S8 Ta2 V1 W1 (Imm2, No. 44), neutral vacant Ta site (Va$_{\mathrm{Ta}}$), relative to the pure elements, supercell of 24 atoms by HSE06+D3(BJ) (remark: doubtful: it includes the strain energy of another functional's geometry) => defect formation energy 6.55 eV